DFT results

chalcopyrite zinc germanium diphosphide (#122), substitutional silver on the germanium site, 1 in 8
functional: vdW-DF2
remark: doubtful: the moment doesn't fit the electron count, so bands are partly filled on this k-mesh
net spin moment of the cell: 0.682 μB
largest spin moment on one atom: 0.060 μB

lime (calcia), substitutional silicon on the oxygen site, 1 in 16
functional: r²SCAN
net spin moment of the cell: 2 μB

Cd2STe (Pm), Ag substituting for Cd (site 4 of 6), 1 in 12
functional: GGA-PBEsol
remark: doubtful: the moment doesn't fit the electron count, so bands are partly filled on this k-mesh
net spin moment of the cell: 0.541 μB
largest spin moment on one atom: 0.062 μB

K$_5$AuCl$_4$ (#12), substitutional barium on the potassium site (next to 6 Cl), 1 in 25
functional: GGA-PBEsol
remark: doubtful
net spin moment of the cell: 0.500 μB
largest spin moment on one atom: 0.017 μB

Mg$_2$CdZn$_5$O$_8$ (#156), neutral vacant cadmium site, 64-atom cell
functional: GGA-PBEsol
remark: doubtful: the moment doesn't fit the electron count, so bands are partly filled on this k-mesh
net spin moment of the cell: 1.625 μB
largest spin moment on one atom: 0.473 μB

scheelite-type calcium molybdenum oxide (#88), substitutional ruthenium on the molybdenum site, 1 in 4
functional: PBEsol+SOC
net spin moment of the cell: 1.996 μB
largest spin moment on one atom: 1.049 μB
largest orbital moment on one atom, in size: 0.056 μB

Ruddlesden-Popper Ba$_2$ZrO$_4$, substitutional scandium on the zirconium site, 1 in 5
functional: OFR2
net spin moment of the cell: 1 μB
largest spin moment on one atom: 0.143 μB

Al$_2$CO (aluminium monoxycarbide) (#122), neutral interstitial hydrogen atom, 32-atom cell
functional: rVV10
remark: doubtful
net spin moment of the cell: 0.255 μB
largest spin moment on one atom: 0.004 μB

YIrZn$_4$ (#216), neutral vacant iridium site, 24-atom cell
functional: BLYP
remark: doubtful: the moment doesn't fit the electron count, so bands are partly filled on this k-mesh
net spin moment of the cell: 0.821 μB
largest spin moment on one atom: 0.055 μB

KAuSe$_2$ (#127), neutral vacant gold site, 32-atom cell
functional: HSE
remark: doubtful
net spin moment of the cell: 0.000 μB
largest spin moment on one atom: 0.000 μB

thiogallate-type cadmium aluminum sulfide, substitutional germanium on the aluminum site (site 2 of 2), 1 in 10
functional: SCAN
net spin moment of the cell: 1 μB
largest spin moment on one atom: 0.196 μB

Hg$_2$Zn$_2$SeTe$_3$ (#115), substitutional vanadium on the zinc site, 1 in 8
functional: GGA-PBEsol
net spin moment of the cell: 2.926 μB
largest spin moment on one atom: 2.303 μB

NiWO$_4$ (nickel tungsten oxide) (#13), substitutional arsenic on the tungsten site, 25% As
functional: WC
remark: not the ground state
net spin moment of the cell: 7.015 μB
largest spin moment on one atom: 1.517 μB

CuC$_4$N$_2$H$_4$Cl$_2$, substitutional mercury on the copper site in a sheet, 1 in 4
functional: DFT-LDA
net spin moment of the cell: 2.999 μB
largest spin moment on one atom: 0.504 μB

NbCo$_2$ (#227), substitutional chromium on the niobium site, 1 in 8
functional: HSE
remark: doubtful
net spin moment of the cell: 40.52 μB

δ-GaSe (P63mc), Cd substituting for Ga (site 2 of 4), 4.17% Cd
functional: rVV10
remark: doubtful
net spin moment of the cell: 0.118 μB
largest spin moment on one atom: 0.015 μB

VIn7Se8 (Pm), middle pair
functional: rVV10
remark: doubtful: it relaxed to a cell whose proportions differ from the given one's by over 8%
net spin moment of the cell: 3.778 μB
largest spin moment on one atom: 1.788 μB
interaction energy of the pair (negative for attraction): 0.048 eV

chalcopyrite zinc tin diarsenide, substitutional tantalum on the zinc site, 10% Ta
functional: r²SCAN
net spin moment of the cell: 1.074 μB
largest spin moment on one atom: 0.543 μB

InAlSe$_3$ (#36), neutral antisite selenium on the aluminum sublattice, 30-atom cell
functional: N12
net spin moment of the cell: 1 μB
largest spin moment on one atom: 0.281 μB

Ca$_2$NbN$_3$ (#36), substitutional carbon on the nitrogen site (5-fold site), 16.7% C
functional: GGA-PBEsol
net spin moment of the cell: 1 μB
largest spin moment on one atom: 0.429 μB

MnV$_2$ZrO$_6$ (#146), substitutional nickel on the vanadium site (site 1 of 2), 1 in 8
functional: GGA-PBEsol
remark: doubtful: the moment doesn't fit the electron count, so bands are partly filled on this k-mesh
net spin moment of the cell: 5.5 μB
largest spin moment on one atom: 4.026 μB

InCr3VTe8 (R3m), neutral Te vacancy (next to 2 Cr, 1 In and 1 V), 26-atom cell
functional: HSE12
net spin moment of the cell: 20.19 μB
largest spin moment on one atom: 3.559 μB

NaAgF$_4$ (#69), substitutional calcium on the sodium site, 1 in 4
functional: MVS
net spin moment of the cell: 1 μB
largest spin moment on one atom: 0.152 μB

rhombohedral lanthanum aluminum oxide, substitutional niobium on the aluminum site, 1 in 8
functional: WC
net spin moment of the cell: 2 μB
largest spin moment on one atom: 1.128 μB

Fr2TaOCl5 (I4mm), Te substituting for Cl (site 2 of 2), 1 in 20
functional: GGA-PBEsol
net spin moment of the cell: 1 μB
largest spin moment on one atom: 0.477 μB

NaNiAsO4 (R-3), Sn substituting for As, 1 in 6
functional: r2SCAN+rVV10
net spin moment of the cell: 11 μB
largest spin moment on one atom: 1.669 μB

H$_2$MnP$_2$O$_7$ (#15), substitutional chromium on the manganese site, 1 in 4
functional: TASK
net spin moment of the cell: 19 μB
largest spin moment on one atom: 4.683 μB

Cd$_5$Zn$_5$S$_8$Te$_2$ (#1), substitutional thallium on the cadmium site (site 5 of 5), 1 in 10
functional: r²SCAN
remark: doubtful
net spin moment of the cell: 0.333 μB
largest spin moment on one atom: 0.068 μB

cubic perovskite strontium titanium oxide, substitutional molybdenum on the titanium site, 1 in 8
functional: PBEsol+SOC
remark: doubtful: the moment doesn't fit the electron count, so bands are partly filled on this k-mesh
net spin moment of the cell: 1.323 μB
largest spin moment on one atom: 0.680 μB
largest orbital moment on one atom, in size: 0.053 μB

wolframite-type gallium orthotantalate, substitutional rhodium on the tantalum site, 1 in 4
functional: PBEsol+SOC
net spin moment of the cell: 1.973 μB
largest spin moment on one atom: 0.897 μB
largest orbital moment on one atom, in size: 0.043 μB

Cd$_3$Zn$_5$Se$_4$Te$_4$ (#8), substitutional gold on the cadmium site (site 1 of 3), 1 in 9
functional: GGA-PBEsol
remark: doubtful
net spin moment of the cell: 0.461 μB
largest spin moment on one atom: 0.062 μB

Fe$_2$TlSe$_2$ (#139), substitutional cobalt on the iron site, 1 in 10
functional: HSE
net spin moment of the cell: 34 μB
largest spin moment on one atom: 3.423 μB